Relaxed structures from a DFT study of the reaction Al-O + HBr → Al-Br + H-O of one molecule with one Al-O bond in amorphous Al2SiO5

They can include metastable forms, forms that only their symmetry keeps from distorting, and reference structures, such as a clean host or a free molecule. Many lattices were held, and may come from another functional. Learned potentials proposed many of the starting structures, and made any amorphous part.

A cell of the film after the reaction (28 Al, 1 Br, 1 H, 70 O and 14 Si atoms), relaxed in r2SCAN+rVV10:
114
Lattice="10.8393 -0.0528 -0.0692 -0.0423 11.0346 0.3796 -0.0398 0.3741 11.6081" pbc="T T T"
O 2.96 8.736 0.433
Al 4.495 9.501 0.367
O 4.126 0.167 0.509
Si 4.489 4.152 0.619
O 5.759 5.118 0.621
O 10.193 0.383 0.716
O 7.308 0.627 0.725
O 6.974 7.429 0.738
O 0.243 8.661 0.736
Al 9.76 9.734 0.741
Si 0.453 3.993 1.425
Si 1.691 8.878 1.421
O 10.121 2.871 1.66
O 0.169 5.496 1.777
O 5.426 9.41 1.884
Si 10.169 1.304 1.99
O 1.773 3.311 2.014
Al 6.955 8.58 1.976
O 8.602 9.257 2.007
Si 7.264 1.332 2.132
O 7.052 2.893 2.128
O 1.583 10.273 2.212
O 4.411 3.854 2.264
O 1.996 7.708 2.651
Al 4.515 10.874 2.651
O 8.746 1.024 2.846
O 6.073 0.595 3.025
O 3.347 1.205 2.972
Al 3.096 2.944 3.042
Al 6.045 3.865 3.101
Al 0.587 6.586 3.073
O 0.313 0.921 3.325
O 6.691 5.347 3.572
O 10.239 7.536 3.659
O 7.257 7.939 3.66
Al 8.974 8.632 3.679
Al 1.945 11.078 3.697
O 3.543 9.781 3.755
O 4.777 7.105 3.911
Al 3.295 7.974 3.915
O 1.489 5.624 4.208
Si 6.29 6.709 4.281
O 5.466 2.794 4.402
Al 9.762 0.685 4.469
O 9.058 10.019 4.746
Al 5.798 0.948 4.813
O 2.999 3.565 4.795
Br 9.464 3.065 4.902
H 7.778 2.085 5.412
Si 1.941 4.792 5.459
O 5.338 10.264 5.523
O 2.03 10.867 5.481
O 2.924 8.238 5.65
Al 3.563 9.934 5.7
O 7.302 1.29 5.792
Si 4.415 3.119 5.752
O 4.438 1.449 5.91
O 6.707 6.58 5.875
O 5.076 4.541 6.167
O 10.333 11.162 6.419
O 0.907 4.109 6.464
O 2.826 5.745 6.474
Al 9.11 9.768 6.566
O 9.297 7.96 6.665
O 7.409 9.492 6.857
Al 7.522 7.703 7.027
Al 1.109 10.726 6.995
Al 6.486 5.029 7.181
Al 2.187 7.523 7.168
Al 5.707 9.844 7.239
O 3.663 3.024 7.361
Al 3.664 1.06 7.498
O 1.102 9.022 7.483
O 3.872 10.288 7.492
O 7.086 3.441 7.56
O 1.895 0.957 7.664
Al 7.378 1.757 7.667
Al 3.679 4.774 7.728
O 6.167 0.29 7.834
O 0.673 6.612 7.754
O 5.796 8.146 7.911
Al 0.683 4.861 8.02
O 7.714 6.184 8.046
Al 10.484 8.02 8.03
O 8.856 1.123 8.327
O 5.122 5.605 8.383
O 9.674 9.723 8.377
O 3.312 7.48 8.523
Si 4.834 7.192 8.829
O 0.261 3.144 8.949
O 2.284 4.771 8.923
Al 1.227 1.661 9.127
O 9.734 4.946 9.199
O 4.211 1.081 9.305
Si 5.709 0.377 9.397
Si 8.658 6.202 9.385
Si 9.595 10.941 9.405
O 9.578 7.473 9.458
O 0.238 0.384 9.661
O 6.733 1.539 9.8
Si 10.134 3.638 10.086
O 2.257 2.393 10.419
O 5.341 7.267 10.36
Al 2.163 4.2 10.555
O 7.705 5.936 10.646
O 5.505 10.068 10.596
O 9.027 2.76 10.716
O 8.77 10.656 10.845
Al 8.101 1.303 10.864
Al 3.821 1.784 10.939
O 0.456 4.25 11.281
O 4.7 3.159 11.431
Si 6.446 6.655 11.387
O 3.086 5.142 11.65

A cell of the film with the gas or its products, at a minimum along the reaction's path (28 Al, 1 Br, 1 H, 70 O and 14 Si atoms), relaxed in r2SCAN+rVV10:
114
Lattice="10.8393 -0.0528 -0.0692 -0.0423 11.0346 0.3796 -0.0398 0.3741 11.6081" pbc="T T T"
Al 4.501 9.562 0.354
O 4.166 0.242 0.507
O 2.953 8.832 0.538
Si 4.442 4.217 0.611
O 5.693 5.206 0.676
O 6.97 7.486 0.689
O 7.427 0.535 0.814
O 0.253 8.706 0.818
Al 9.779 9.793 0.839
O 10.223 0.408 0.921
Si 0.451 3.98 1.403
Si 1.686 8.915 1.528
O 0.211 5.502 1.715
O 10.089 2.931 1.774
O 5.43 9.441 1.866
O 6.988 2.892 2.009
O 1.753 3.26 1.989
Al 6.95 8.599 1.968
Si 7.231 1.342 2.139
O 8.615 9.227 2.052
Si 10.138 1.368 2.165
O 4.386 3.83 2.241
O 1.528 10.253 2.407
O 2.005 7.69 2.713
Al 4.48 10.885 2.671
O 6.051 0.601 3.026
O 3.293 1.189 3.007
O 8.673 1.155 2.996
Al 3.079 2.924 3.012
Al 6.032 3.855 3.049
Al 0.606 6.552 3.048
Al 1.864 0.151 3.437
O 6.671 5.342 3.502
O 0.199 1.021 3.553
O 7.229 7.907 3.641
O 10.2 7.403 3.675
Al 8.963 8.537 3.688
O 3.627 9.759 3.8
O 4.759 7.051 3.945
Al 3.33 7.993 3.942
O 1.359 5.446 4.178
Si 6.284 6.673 4.268
O 5.553 2.788 4.388
H 10.113 4.521 4.4
Al 9.33 0.609 4.637
Al 6.004 0.906 4.836
O 3.036 3.512 4.762
O 9.024 9.883 4.793
Br 9.054 3.742 4.971
Si 1.938 4.693 5.435
O 2.067 10.869 5.546
O 7.699 1.094 5.559
O 5.425 10.244 5.553
Si 4.484 3.085 5.716
O 2.939 8.234 5.672
Al 3.624 9.932 5.704
O 6.747 6.517 5.851
O 4.667 1.444 5.974
O 5.07 4.532 6.156
O 0.894 4.004 6.436
O 2.785 5.693 6.427
O 10.259 11.151 6.451
Al 9.138 9.659 6.629
O 9.309 7.868 6.727
O 7.446 9.414 6.945
Al 7.516 7.626 7.048
Al 1.062 10.707 7.003
Al 6.513 4.95 7.151
Al 2.173 7.493 7.151
Al 7.564 1.651 7.327
O 3.612 2.996 7.266
Al 5.751 9.823 7.274
O 7.11 3.312 7.375
Al 3.673 1.06 7.46
O 1.069 8.982 7.471
O 3.931 10.292 7.498
O 1.896 0.917 7.665
Al 3.69 4.737 7.675
O 6.3 0.304 7.827
O 0.682 6.545 7.776
O 5.778 8.082 7.874
Al 0.726 4.785 7.997
O 7.699 6.099 8.059
Al 10.491 7.946 8.087
O 8.842 1.097 8.382
O 5.131 5.541 8.369
O 9.705 9.68 8.445
O 3.302 7.408 8.494
Si 4.827 7.133 8.802
O 0.273 3.113 8.944
O 2.316 4.713 8.903
Al 1.263 1.634 9.139
O 4.237 1.119 9.227
O 9.677 4.87 9.231
Si 5.734 0.401 9.358
Si 8.627 6.133 9.416
O 9.559 7.397 9.491
Si 9.613 10.921 9.455
O 0.257 0.383 9.696
O 6.614 1.529 10.02
Si 10.136 3.577 10.092
O 5.319 7.244 10.333
O 2.295 2.372 10.411
O 5.428 10.064 10.513
Al 2.189 4.174 10.554
O 7.654 5.901 10.669
O 9.064 2.689 10.765
Al 8.071 1.282 10.893
Al 3.911 1.825 10.879
O 8.815 10.671 10.915
O 4.669 3.283 11.336
O 0.459 4.188 11.279
Si 6.418 6.681 11.39
O 3.015 5.187 11.675

A cell of the film with the gas or its products, at a minimum along the reaction's path (28 Al, 1 Br, 1 H, 70 O and 14 Si atoms), relaxed in r2SCAN+rVV10:
114
Lattice="10.8393 -0.0528 -0.0692 -0.0423 11.0346 0.3796 -0.0398 0.3741 11.6081" pbc="T T T"
Al 4.503 9.564 0.347
O 4.174 0.243 0.509
O 2.954 8.841 0.525
Si 4.431 4.223 0.612
O 5.691 5.206 0.701
O 6.99 7.467 0.693
O 7.438 0.553 0.824
O 0.258 8.723 0.805
Al 9.784 9.801 0.838
O 10.22 0.411 0.934
Si 0.439 3.984 1.411
Si 1.69 8.919 1.522
O 0.214 5.506 1.729
O 10.071 2.935 1.753
O 5.441 9.438 1.853
O 6.978 2.907 2.022
O 1.738 3.25 1.992
Al 6.959 8.598 1.955
O 8.616 9.232 2.049
Si 7.229 1.355 2.148
Si 10.133 1.381 2.169
O 4.357 3.846 2.248
O 1.543 10.26 2.401
O 2.008 7.696 2.692
Al 4.48 10.873 2.673
O 6.051 0.602 3.027
O 3.291 1.184 3.013
O 8.67 1.184 3.012
Al 3.059 2.919 3.023
Al 5.984 3.845 3.042
Al 0.615 6.542 3.072
Al 1.851 0.156 3.434
O 0.194 1.031 3.557
O 6.724 5.294 3.563
O 7.239 7.881 3.622
O 10.231 7.442 3.673
Al 8.973 8.543 3.682
O 3.654 9.725 3.795
O 4.766 6.998 3.9
Al 3.328 7.955 3.93
H 8.093 4.691 4.144
O 1.527 5.532 4.162
Si 6.287 6.677 4.277
O 5.541 2.784 4.386
Al 9.312 0.602 4.64
Al 6.008 0.904 4.839
O 3.039 3.501 4.774
O 8.999 9.882 4.795
Br 9.271 4.146 4.873
Si 1.958 4.712 5.429
O 2.071 10.849 5.535
O 7.706 1.102 5.557
O 5.437 10.239 5.556
Si 4.484 3.079 5.725
O 2.966 8.208 5.67
Al 3.634 9.912 5.689
O 6.741 6.534 5.852
O 4.676 1.44 5.981
O 5.085 4.522 6.162
O 0.89 4.017 6.407
O 10.261 11.148 6.44
O 2.797 5.682 6.461
Al 9.139 9.657 6.634
O 9.308 7.867 6.73
O 7.45 9.416 6.964
Al 1.067 10.7 6.994
Al 7.517 7.628 7.059
Al 6.518 4.935 7.173
Al 2.184 7.485 7.154
Al 7.574 1.661 7.317
O 3.617 2.988 7.276
Al 5.753 9.824 7.281
O 7.106 3.309 7.419
Al 3.677 1.047 7.461
O 1.075 8.974 7.46
O 3.932 10.284 7.49
O 1.897 0.911 7.66
Al 3.695 4.723 7.696
O 6.301 0.311 7.827
O 0.687 6.544 7.779
O 5.779 8.081 7.884
Al 0.733 4.784 7.982
O 7.694 6.1 8.062
Al 10.495 7.942 8.086
O 8.844 1.093 8.375
O 5.131 5.538 8.38
O 9.722 9.682 8.446
O 3.303 7.415 8.508
Si 4.827 7.132 8.811
O 0.277 3.114 8.935
O 2.314 4.706 8.908
Al 1.269 1.634 9.136
O 4.235 1.112 9.231
O 9.675 4.869 9.226
Si 5.737 0.401 9.359
Si 8.626 6.129 9.416
O 9.553 7.396 9.488
Si 9.617 10.924 9.455
O 0.258 0.391 9.7
O 6.606 1.527 10.036
Si 10.139 3.579 10.086
O 5.32 7.233 10.344
O 2.297 2.373 10.413
O 5.434 10.06 10.508
Al 2.177 4.174 10.558
O 7.652 5.884 10.669
O 9.067 2.687 10.755
Al 8.071 1.286 10.895
Al 3.914 1.826 10.881
O 8.817 10.677 10.916
O 0.454 4.194 11.28
O 4.668 3.284 11.351
Si 6.422 6.669 11.395
O 3.01 5.194 11.671

A cell of the film after the reaction (28 Al, 1 Br, 1 H, 70 O and 14 Si atoms), relaxed in r2SCAN+rVV10:
114
Lattice="10.8393 -0.0528 -0.0692 -0.0423 11.0346 0.3796 -0.0398 0.3741 11.6081" pbc="T T T"
Al 4.483 9.534 0.332
O 4.159 0.211 0.493
O 2.935 8.802 0.478
Si 4.461 4.217 0.643
O 5.732 5.182 0.671
O 6.991 7.473 0.69
O 7.415 0.593 0.786
O 0.227 8.694 0.765
Al 9.749 9.775 0.797
O 10.249 0.378 0.869
Si 0.436 4.028 1.443
Si 1.666 8.903 1.467
O 10.086 2.919 1.697
O 0.149 5.532 1.795
O 5.422 9.421 1.851
O 1.752 3.349 2.046
Al 6.947 8.583 1.964
O 8.587 9.265 2.038
Si 10.146 1.365 2.072
O 7.043 2.891 2.115
Si 7.27 1.335 2.153
O 4.412 3.871 2.279
O 1.523 10.269 2.308
Al 4.545 10.887 2.63
O 1.988 7.719 2.679
O 8.743 1.062 2.946
O 6.091 0.577 3.033
O 3.385 1.224 2.96
Al 3.099 2.958 3.033
Al 6.048 3.855 3.114
Al 0.566 6.609 3.105
O 0.484 1.152 3.337
O 6.686 5.337 3.584
O 7.228 7.918 3.64
O 10.23 7.578 3.696
Al 8.931 8.64 3.707
Al 2.042 11.069 3.73
O 3.565 9.809 3.765
O 4.759 7.094 3.92
Al 3.299 7.994 3.927
H 0.371 1.865 4.035
O 1.454 5.619 4.23
Si 6.275 6.7 4.285
O 5.494 2.778 4.412
Al 9.044 0.767 4.787
Al 5.865 0.915 4.831
O 3 3.557 4.788
O 8.869 9.99 4.81
Br 9.639 3.094 4.907
Si 1.951 4.796 5.47
O 2.04 10.894 5.508
O 7.474 1.092 5.63
O 5.357 10.232 5.559
Si 4.428 3.105 5.744
O 2.922 8.259 5.658
Al 3.578 9.94 5.753
O 4.498 1.437 5.93
O 6.705 6.572 5.877
O 5.05 4.545 6.157
O 10.21 11.171 6.394
O 0.957 4.109 6.51
O 2.828 5.768 6.474
Al 9.105 9.691 6.61
O 9.285 7.91 6.714
O 7.422 9.461 7.003
Al 1.01 10.755 6.961
Al 7.493 7.67 7.071
Al 6.48 5 7.154
Al 2.174 7.535 7.169
O 3.633 3.017 7.33
Al 5.719 9.853 7.292
Al 7.475 1.717 7.363
O 7.079 3.381 7.425
O 1.059 9.032 7.439
Al 3.63 1.066 7.484
O 3.888 10.299 7.529
O 1.849 0.956 7.645
Al 3.671 4.763 7.716
O 6.203 0.363 7.828
O 0.68 6.614 7.802
O 5.758 8.117 7.899
Al 0.706 4.861 8.056
O 7.691 6.136 8.06
Al 10.48 8.007 8.072
O 8.775 1.119 8.374
O 5.111 5.585 8.38
O 9.713 9.732 8.419
O 3.285 7.481 8.533
Si 4.806 7.173 8.828
O 2.307 4.77 8.949
O 0.267 3.159 8.966
Al 1.242 1.675 9.136
O 9.713 4.934 9.235
O 4.169 1.105 9.266
Si 5.682 0.418 9.374
Si 8.63 6.177 9.404
Si 9.582 10.961 9.436
O 9.533 7.462 9.474
O 0.215 0.44 9.688
O 6.567 1.557 10.01
Si 10.135 3.628 10.112
O 2.267 2.407 10.433
O 5.315 7.253 10.357
O 5.43 10.063 10.509
Al 2.18 4.211 10.589
O 9.044 2.73 10.745
O 7.669 5.909 10.658
Al 8.043 1.32 10.852
Al 3.867 1.827 10.909
O 8.78 10.693 10.891
O 0.453 4.252 11.306
O 4.661 3.25 11.411
Si 6.43 6.674 11.387
O 3.044 5.201 11.701

A cell of the film after the reaction (28 Al, 1 Br, 1 H, 70 O and 14 Si atoms), relaxed in r2SCAN+rVV10:
114
Lattice="10.8917 -0.079 0.1171 -0.082 11.3773 -0.0126 0.1169 -0.006 10.499" pbc="T T T"
Al 3.289 8.429 0.04
Si 7.954 9.79 0.14
Al 9.358 3.183 0.182
O 3.966 3.893 0.195
O 6.198 6.348 0.448
O 1.808 6.245 0.53
O 1.672 8.862 0.613
O 0.48 0.027 0.665
Al 0.297 7.619 0.7
O 8.276 8.247 0.712
O 10.828 2.541 0.84
Al 3.93 2.26 0.993
O 5.033 0.586 1.127
O 2.191 1.976 1.276
O 7.142 10.586 1.346
O 8.553 4.069 1.406
O 4.002 7.523 1.38
Si 0.815 10.094 1.417
O 10.407 9.005 1.652
O 7.269 1.92 1.843
Si 6.456 0.537 1.936
Al 2.943 6.147 1.868
Si 0.928 2.725 2.041
O 10.305 6.585 2.076
Al 5.493 6.692 2.077
O 4.392 5.236 2.23
Al 9.007 7.886 2.321
O 1.175 4.263 2.46
Si 7.72 3.369 2.599
O 1.763 10.294 2.679
O 4.287 2.469 2.752
O 7.023 7.398 2.799
O 6.473 4.243 3.1
Al 0.474 5.753 3.09
O 0.262 1.815 3.159
O 2.076 6.624 3.313
O 6.051 0.367 3.508
Al 4.775 4.026 3.559
O 8.666 3.014 3.846
O 9.07 8.572 3.889
O 4.96 6.941 4.018
Al 4.439 1.321 4.153
Al 9.688 1.699 4.158
Si 6.365 7.701 4.28
Al 2.187 10.038 4.294
O 8.655 0.294 4.502
O 5.98 9.293 4.491
O 3.602 11.146 4.634
Al 7.036 10.793 4.687
O 3.51 4.825 4.758
O 10.655 5.672 4.751
Al 3.223 6.704 4.838
O 2.444 2.169 4.926
O 5.111 2.74 5.056
O 3.184 8.711 5.084
O 0.665 10.219 5.175
Si 8.748 8.315 5.428
O 7.408 7.335 5.468
Al 4.597 9.947 5.565
O 10.524 1.37 5.729
Si 1.214 1.735 5.93
Al 2.828 3.65 5.858
Si 0.105 6.544 5.978
O 8.223 9.772 5.962
O 5.893 11.301 5.974
O 1.712 6.84 6.087
Al 9.324 11.227 6.115
O 10.009 7.767 6.254
Al 5.477 3.454 6.599
O 4.079 6.782 6.602
O 1.212 3.234 6.699
O 1.772 0.499 6.79
O 6.05 5.069 6.753
Si 0.886 10.422 6.78
Al 2.948 8.15 7.079
O 4.463 9.293 7.215
O 3.84 3.466 7.307
O 10.532 5.517 7.323
Al 6.666 0.599 7.416
O 8.396 0.671 7.368
O 1.622 9.2 7.414
O 10.321 10.695 7.522
O 6.444 2.357 7.629
Si 5.229 6.175 7.574
O 8.434 4.008 7.72
O 6.028 7.381 8.342
Si 9.379 5.18 8.374
Al 0.744 3.406 8.453
O 1.894 5.052 8.613
Al 5.653 9.209 8.553
Si 7.517 3.085 8.681
O 5.928 11.067 8.689
Al 9.539 0.559 8.77
O 10.924 1.631 8.926
O 4.581 5.395 8.888
Al 3.352 4.005 9.004
O 8.52 6.31 9.039
O 2.904 7.535 8.982
H 3.778 1.782 9.071
O 2.135 2.74 9.316
Br 2.525 11.047 9.278
O 10.262 4.226 9.432
Si 1.703 6.456 9.381
O 7.23 9.063 9.417
O 0.264 7.15 9.5
O 8.482 2.091 9.569
O 4.505 1.69 9.711
O 6.723 3.893 9.77
Al 7.36 7.289 9.819
O 9.081 10.793 9.993
Al 4.74 11.294 9.97
O 4.711 9.461 10.082
Al 1.195 1.433 10.258
Al 5.491 4.898 10.366

A cell of the film with the gas or its products, at a minimum along the reaction's path (28 Al, 1 Br, 1 H, 70 O and 14 Si atoms), relaxed in r2SCAN+rVV10:
114
Lattice="10.8393 -0.0528 -0.0692 -0.0423 11.0346 0.3796 -0.0398 0.3741 11.6081" pbc="T T T"
O 4.408 2.778 0.117
Al 4.548 9.464 0.424
O 4.055 0.14 0.497
O 3.012 8.702 0.614
Si 4.325 4.26 0.724
O 5.621 5.217 0.718
O 6.425 7.688 0.78
O 0.292 8.647 0.81
Al 9.809 9.71 0.844
O 7.465 0.555 0.917
O 10.156 0.337 0.97
Si 0.445 3.995 1.386
Si 1.714 8.869 1.544
O 10.098 2.915 1.734
O 0.17 5.511 1.694
O 6.938 2.965 2.027
O 1.754 3.281 1.958
O 8.611 9.115 2.021
O 5.434 9.595 1.985
Al 6.89 8.676 2.076
Si 7.208 1.421 2.189
Si 10.125 1.364 2.163
O 4.306 4.008 2.381
O 1.515 10.242 2.369
Al 4.433 10.946 2.679
O 1.989 7.68 2.757
O 6.018 0.68 3.049
O 3.263 1.216 2.99
O 8.668 1.268 3.047
Al 3.042 2.948 3.03
Al 0.591 6.521 3.049
Al 5.99 3.922 3.091
Al 1.864 0.12 3.416
O 0.194 1.009 3.54
O 6.73 5.344 3.612
O 10.22 7.386 3.715
O 7.229 7.924 3.699
Al 8.976 8.498 3.697
O 3.568 9.795 3.811
Al 3.327 8.007 3.948
O 4.774 7.078 3.96
O 1.434 5.402 4.075
Si 6.287 6.691 4.322
O 5.531 2.816 4.401
Al 9.31 0.581 4.614
Al 5.981 0.943 4.841
O 2.994 3.463 4.796
O 9.011 9.873 4.769
Si 1.876 4.654 5.374
O 7.701 1.113 5.525
O 2.036 10.882 5.538
O 5.394 10.276 5.55
Si 4.471 3.102 5.721
O 2.935 8.245 5.673
Al 3.594 9.959 5.712
O 6.731 6.555 5.915
O 4.651 1.467 5.987
O 5.028 4.572 6.13
O 0.775 3.989 6.335
O 2.671 5.665 6.409
O 10.235 11.175 6.431
Al 9.119 9.678 6.626
O 9.262 7.89 6.734
O 7.422 9.475 6.949
Al 1.042 10.744 6.992
Al 6.505 5.029 7.125
Al 2.108 7.525 7.112
Al 7.476 7.693 7.11
O 7.139 3.368 7.202
Al 7.571 1.689 7.267
O 3.638 3.027 7.301
Al 5.723 9.889 7.273
O 1.019 9.004 7.426
Al 3.672 1.098 7.492
O 3.893 10.337 7.505
O 1.878 0.994 7.62
Al 3.689 4.786 7.609
O 0.63 6.55 7.747
O 6.244 0.363 7.832
Al 0.816 4.804 7.889
O 5.737 8.187 7.918
Al 10.463 7.963 8.075
O 5.071 5.69 8.222
O 7.647 6.222 8.173
O 8.81 1.097 8.337
O 9.689 9.701 8.423
O 3.214 7.488 8.454
Si 4.735 7.221 8.767
O 0.196 3.284 8.884
O 2.343 4.743 8.868
Al 1.177 1.753 9.041
O 4.263 1.182 9.28
H 5.811 3.101 9.252
Si 5.699 0.326 9.39
Si 9.596 10.943 9.429
O 9.4 4.908 9.528
Si 8.562 6.291 9.55
O 9.627 7.448 9.524
O 0.239 0.459 9.613
O 6.699 1.257 10.135
Si 10.096 3.627 10.126
Br 6.529 4.001 10.08
O 2.225 2.421 10.325
O 5.121 7.207 10.323
Al 2.176 4.226 10.531
O 5.298 9.978 10.472
O 9.226 2.517 10.766
Al 3.742 1.763 10.949
O 7.639 6.382 10.865
O 8.877 10.609 10.918
Al 8.162 1.186 11.004
O 0.465 4.218 11.269
Si 6.196 6.811 11.452
O 2.99 5.271 11.637

A cell of the film after the reaction (28 Al, 1 Br, 1 H, 70 O and 14 Si atoms), relaxed in r2SCAN+rVV10:
114
Lattice="10.8393 -0.0528 -0.0692 -0.0423 11.0346 0.3796 -0.0398 0.3741 11.6081" pbc="T T T"
Al 5.525 1.685 0.035
O 3.185 4.657 0.201
Al 4.501 9.618 0.33
O 4.508 0.308 0.485
O 2.912 9.018 0.546
O 6.983 7.488 0.556
O 0.237 8.691 0.643
Al 9.764 9.745 0.721
O 9.848 0.489 0.778
O 5.76 5.214 0.766
O 7.206 1.558 0.859
Si 4.463 4.361 1.13
O 4.743 2.747 1.225
Si 0.64 3.906 1.423
Si 1.611 8.92 1.473
O 0.342 5.439 1.626
O 10.177 2.926 1.721
O 5.422 9.375 1.848
Al 6.93 8.54 1.885
O 8.549 9.304 1.923
Si 10.104 1.382 2.107
O 1.879 3.187 2.105
O 1.24 10.214 2.37
Si 7.178 1.721 2.462
O 1.961 7.674 2.601
Al 4.509 10.861 2.668
O 4.227 4.502 2.762
O 3.254 1.061 2.883
O 6.088 0.625 3.006
O 8.673 1.197 2.966
Al 3.354 2.843 3.036
Al 0.567 6.507 2.978
O 7.062 3.141 3.065
Al 1.831 0.116 3.338
O 10.152 7.45 3.442
O 0.158 0.98 3.46
O 6.734 5.574 3.467
O 7.234 8.08 3.619
Al 8.967 8.615 3.565
Al 5.803 4.154 3.731
O 3.519 9.708 3.693
Al 3.24 7.938 3.876
O 4.779 7.217 4.043
O 4.878 2.536 4.189
O 1.328 5.565 4.203
Si 6.317 6.858 4.267
Al 9.29 0.609 4.579
O 9.11 9.902 4.712
Al 5.841 0.996 4.812
O 2.798 3.481 4.878
O 7.62 1.158 5.459
Si 1.781 4.73 5.459
O 5.31 10.347 5.467
O 2.04 10.887 5.469
O 5.401 4.365 5.565
O 2.808 8.241 5.593
Al 3.551 9.887 5.593
Si 4.264 3.134 5.764
O 6.787 6.599 5.839
O 10.262 0.19 6.027
O 4.762 1.577 6.247
O 2.687 5.759 6.404
O 0.658 4.189 6.479
Al 9.142 9.675 6.548
O 9.342 7.906 6.716
O 7.429 9.424 6.691
Al 6.543 4.98 6.931
Al 1.034 10.774 6.914
Al 7.57 7.656 7.047
Al 2.119 7.545 7.109
Al 7.537 1.711 7.222
Al 5.784 9.851 7.162
O 3.636 3.401 7.259
O 7.198 3.393 7.264
O 3.928 10.147 7.399
Al 3.72 0.811 7.481
O 1.947 0.959 7.549
O 1.051 9.084 7.476
Al 3.47 5.037 7.827
O 0.672 6.672 7.828
O 6.38 0.225 7.87
O 5.144 5.668 7.918
O 5.884 8.186 7.902
O 7.747 6.098 8.038
Al 0.586 4.911 8.083
Al 10.471 8.047 8.116
O 8.793 1.183 8.304
O 3.355 7.31 8.394
O 9.592 9.74 8.383
Si 4.921 7.145 8.677
O 0.267 3.102 8.908
Al 1.247 1.645 9.006
O 2.173 4.843 9.029
O 4.259 0.958 9.129
O 9.854 4.967 9.277
Si 8.66 6.148 9.406
Si 9.533 11.002 9.373
O 9.501 7.479 9.487
O 0.213 0.413 9.568
Si 5.656 11.272 9.749
Br 5.248 3.689 9.944
H 3.278 1.819 10.035
Si 10.244 3.595 10.109
O 2.412 2.292 10.211
O 5.372 7.001 10.207
O 6.601 1.168 10.35
O 5.362 9.867 10.453
Al 2.415 4.076 10.581
O 9.033 2.794 10.652
O 7.732 5.829 10.678
O 8.786 10.71 10.861
Al 8.255 1.33 11.133
O 0.633 4.019 11.293
Si 6.452 6.59 11.358

A cell of the film after the reaction (28 Al, 1 Br, 1 H, 70 O and 14 Si atoms), relaxed in r2SCAN+rVV10:
114
Lattice="10.8917 -0.079 0.1171 -0.082 11.3773 -0.0126 0.1169 -0.006 10.499" pbc="T T T"
Al 9.239 3.303 0.187
Si 7.98 9.69 0.246
O 3.072 0.783 0.311
O 0.548 0.05 0.472
O 1.694 8.981 0.54
O 5.689 0.639 0.576
O 6.259 6.11 0.552
O 1.843 6.322 0.6
Al 0.285 7.754 0.678
O 8.458 8.154 0.7
O 10.691 2.633 0.839
Al 3.647 2.237 1.157
O 4.116 7.619 1.308
Si 0.864 10.201 1.368
O 1.995 2.509 1.544
O 8.542 4.262 1.456
O 7.614 10.625 1.544
O 10.429 9.157 1.639
Si 6.759 0.593 1.764
O 7.465 2.043 1.901
Al 3.041 6.382 1.891
O 10.377 6.753 2.114
Si 0.584 2.934 2.157
O 4.226 5.13 2.165
Al 5.786 6.169 2.275
Al 9.065 7.952 2.387
Si 7.718 3.539 2.629
O 1.757 10.409 2.664
O 4.392 2.31 2.751
O 0.675 4.388 2.76
O 7.199 7.27 2.842
O 6.363 4.44 2.953
O 10.834 1.755 3.217
Al 0.477 6.007 3.205
O 6.159 0.3 3.263
O 2.147 6.727 3.36
Al 4.627 3.948 3.545
O 9.081 8.714 3.93
O 8.477 3.252 4.009
O 5.1 6.828 4.013
Al 4.819 1.196 4.159
Al 9.514 1.904 4.257
Si 6.465 7.688 4.261
Al 2.258 10.118 4.259
O 6.037 9.277 4.401
O 8.619 0.427 4.514
Al 7.12 10.768 4.535
O 3.674 11.198 4.597
O 3.481 4.879 4.755
O 10.616 6.109 4.828
O 2.206 2.386 4.919
Al 3.305 6.796 4.866
O 5.197 2.792 4.968
O 3.281 8.744 4.974
O 0.833 10.251 5.26
O 7.472 7.417 5.512
Si 8.768 8.451 5.481
Al 4.652 9.934 5.485
O 5.999 0.084 5.699
O 10.428 1.531 5.772
Al 2.679 3.796 5.873
O 8.189 9.908 5.939
Si 1.097 1.914 5.999
Al 9.374 -0.013 6.142
Si 0.114 6.84 6.103
O 1.724 7.111 6.202
O 10.005 8.047 6.419
Al 5.466 3.543 6.524
O 4.068 6.8 6.645
O 1.123 3.385 6.823
O 6.075 5.136 6.752
Si 0.967 10.575 6.849
O 1.687 0.709 6.872
O 4.568 9.257 7.122
Al 6.613 0.668 7.244
O 3.821 3.623 7.209
Al 2.955 8.238 7.168
O 8.397 0.831 7.362
O 10.583 5.737 7.385
O 6.54 2.472 7.476
O 10.329 10.776 7.486
O 8.62 4.054 7.574
Si 5.215 6.174 7.618
O 1.863 9.536 7.625
Br 4.222 0.846 7.982
O 6.58 10.612 8.259
Si 9.409 5.277 8.357
O 6.014 7.358 8.43
Si 7.69 3.097 8.488
Al 0.733 3.42 8.593
Al 5.623 9.133 8.568
H 7.486 10.535 8.647
O 1.934 5.041 8.716
Al 9.588 0.612 8.779
O 0.099 1.721 8.887
O 4.618 5.335 8.943
Al 3.411 3.915 8.965
O 8.48 6.369 9.009
O 2.924 7.525 8.988
O 2.168 2.767 9.394
Si 1.733 6.452 9.447
O 8.538 2.111 9.521
O 10.231 4.314 9.454
O 0.304 7.183 9.519
O 6.99 3.983 9.601
O 8.829 10.621 9.684
O 4.392 9.668 9.801
Al 7.322 7.194 9.98
O 6.828 8.948 9.981
Al 4.52 -0.002 10.103
Al 5.62 4.7 10.294
Al 1.364 1.538 10.421
O 4.404 3.436 10.491
Al 3.406 8.441 10.519
